InCuIrHf (F-43m) / r²SCAN / average Bader charge of Hf: 1.69 e / average Bader charge of Ir: -1.81 e / average Bader charge of Cu: -0.30 e / average Bader charge of In: 0.42 e
ZrScB4 (Immm) / r²SCAN / average Bader charge of Sc: 1.58 e / average Bader charge of Zr: 1.67 e / average Bader charge of B: -0.81 e
Pb2P3O10 (Cm) / r²SCAN / average Bader charge of Pb: 1.68 e / average Bader charge of P: 3.85 e / average Bader charge of O: -1.49 e
InCo6Y12 (Im-3) / r²SCAN / average Bader charge of Y: 1.25 e / average Bader charge of Co: -1.85 e / average Bader charge of In: -2.52 e
Zn7Nb (Fm-3m) / r²SCAN / average Bader charge of Nb: 0.71 e / average Bader charge of Zn: -0.10 e
IrInO4 (P2/c) / r²SCAN / average Bader charge of In: 2.02 e / average Bader charge of Ir: 2.07 e / average Bader charge of O: -1.02 e
Rh3ScNa4O8 (R-3m) / r²SCAN / average Bader charge of Na: 0.87 e / average Bader charge of Sc: 2.06 e / average Bader charge of Rh: 1.28 e / average Bader charge of O: -1.17 e
Zn2Ag3Pd4 (C2/m) / r²SCAN / average Bader charge of Pd: -0.28 e / average Bader charge of Ag: 0.04 e / average Bader charge of Zn: 0.50 e
Mg5Pt2Bi2 (Cmce) / r²SCAN / average Bader charge of Mg: 1.57 e / average Bader charge of Pt: -2.50 e / average Bader charge of Bi: -1.42 e
Cu2Co15Y2 (R-3m) / r²SCAN / average Bader charge of Y: 1.72 e / average Bader charge of Co: -0.21 e / average Bader charge of Cu: -0.14 e
EuRa2TeO6 (Fm-3m) / r²SCAN / average Bader charge of Ra: 1.62 e / average Bader charge of Eu: 1.67 e / average Bader charge of Te: 3.24 e / average Bader charge of O: -1.36 e
Sc6CoNi5 (Cmmm) / r²SCAN / average Bader charge of Sc: 1.48 e / average Bader charge of Co: -1.37 e / average Bader charge of Ni: -1.50 e
AgPd3Mg6 (P21/m) / r²SCAN / average Bader charge of Mg: 1.50 e / average Bader charge of Pd: -2.35 e / average Bader charge of Ag: -1.97 e
Ra3CeSe7 (Imm2) / r2SCAN+rVV10 / average Bader charge of Ra: 1.48 e / average Bader charge of Ce: 1.86 e / average Bader charge of Se: -0.90 e
Zr5LiP6 (C2/m) / r²SCAN / average Bader charge of Li: 0.89 e / average Bader charge of Zr: 1.81 e / average Bader charge of P: -1.66 e
GdPa2O6 (Immm) / r²SCAN / average Bader charge of Gd: 2.19 e / average Bader charge of Pa: 2.85 e / average Bader charge of O: -1.31 e
MoRbF6 (Immm) / r2SCAN+U / average Bader charge of Rb: 0.95 e / average Bader charge of Mo: 3.01 e / average Bader charge of F: -0.66 e
AmZnFrSe3 (Cmcm) / r2SCAN+rVV10 / average Bader charge of Fr: 0.81 e / average Bader charge of Zn: 0.74 e / average Bader charge of Am: 1.64 e / average Bader charge of Se: -1.06 e
Ca2EuRuO6 (Pc) / r²SCAN / average Bader charge of Ca: 1.58 e / average Bader charge of Eu: 2.04 e / average Bader charge of Ru: 2.15 e / average Bader charge of O: -1.22 e
SnRuNiMg (F-43m) / r²SCAN / average Bader charge of Mg: 1.60 e / average Bader charge of Ni: -0.56 e / average Bader charge of Ru: -1.24 e / average Bader charge of Sn: 0.20 e
CuPO3F·2H2O (P21/c) / r2SCAN+U+rVV10 / average Bader charge of Cu: 1.33 e / average Bader charge of H: 0.65 e / average Bader charge of P: 3.90 e / average Bader charge of O: -1.39 e / average Bader charge of F: -0.84 e
CaMgAg2Al2 (P-3m1) / r²SCAN / average Bader charge of Ca: 1.41 e / average Bader charge of Mg: 1.57 e / average Bader charge of Ag: -1.99 e / average Bader charge of Al: 0.49 e
Au2Ca3Ge4 (C2/m) / r²SCAN / average Bader charge of Ca: 1.45 e / average Bader charge of Au: -1.13 e / average Bader charge of Ge: -0.52 e
Rb3BiCl6 (P21/c) / r2SCAN+rVV10 / average Bader charge of Rb: 0.87 e / average Bader charge of Bi: 1.77 e / average Bader charge of Cl: -0.73 e
C9H5AsS2 (P21/c) / r2SCAN+rVV10 / average Bader charge of C: -0.19 e / average Bader charge of H: 0.09 e / average Bader charge of As: 0.78 e / average Bader charge of S: 0.24 e
AlGa6Ca2 (P-3m1) / r²SCAN / average Bader charge of Ca: 1.34 e / average Bader charge of Ga: -0.61 e / average Bader charge of Al: 1.00 e
ScNdO3 (Pnma) / r²SCAN / average Bader charge of Nd: 2.18 e / average Bader charge of Sc: 2.07 e / average Bader charge of O: -1.42 e
VNiZnO4 (C2221) / r2SCAN+U / average Bader charge of Zn: 1.35 e / average Bader charge of Ni: 1.32 e / average Bader charge of V: 2.22 e / average Bader charge of O: -1.22 e
ZnCaSrGe (F-43m) / r²SCAN / average Bader charge of Sr: 1.28 e / average Bader charge of Ca: 1.34 e / average Bader charge of Zn: -0.76 e / average Bader charge of Ge: -1.86 e
RhHgCsCl6 (P312) / r2SCAN+rVV10 / average Bader charge of Cs: 0.90 e / average Bader charge of Hg: 0.93 e / average Bader charge of Rh: 1.05 e / average Bader charge of Cl: -0.48 e
Al8Mn4La (I4/mmm) / r²SCAN / average Bader charge of La: 1.26 e / average Bader charge of Mn: -0.84 e / average Bader charge of Al: 0.26 e
YAgCuTe3 (P21/m) / r2SCAN+rVV10 / average Bader charge of Ag: 0.26 e / average Bader charge of Y: 1.80 e / average Bader charge of Cu: 0.06 e / average Bader charge of Te: -0.71 e